Within r2SCAN-D4//ωB97X-D3(BJ), the IrF5···SiCl3F product complex formed by gas-phase abstraction from IrF6 by SiCl3 (total spin 1) (remark: not checked against measurements; strong spin-orbit coupling is left out) is found to have a H(298 K) − ΣH(free reactants, 298 K) of -343.6 kJ/mol.